Calculated properties

formula; space group; theory; net magnetic moment μ [Bohr magnetons per atom]
ordered Mg2.5Zn0.5N2; Pmmn, No. 59; r2SCANh; 0.00
Sr3MgTa2O9; P-3m1, No. 164; r²SCAN; 0.00
Y6GeS4; Cmcm, No. 63; r2SCAN+rVV10; 0.00
Cs2TeO4; Pnma, No. 62; r2SCAN+rVV10; 0.00
Mn5V4O12; C2/c; r2SCAN+U; 0.14
CdInPS; Pmn21; r2SCAN+rVV10; 0.00
Hf2GeN; P6_3/mmc, No. 194; GGA-PBEsol; 0.00
SrO2; C2/c, No. 15; r²SCAN; 0.00